DFT results

compound & symmetry & system & functional & electron affinity χ [eV] \\
\hline
Sc2Ge2S5 & P-3m1, no. 164 & 2D sheet, 1 layer & DFT-LDA & 5.3 \\